{"compound": "NbW2RuC4", "space_group": "Cmm2, No. 35", "method": "DFT (LDA)", "theoretical band gap [eV]": 0.00}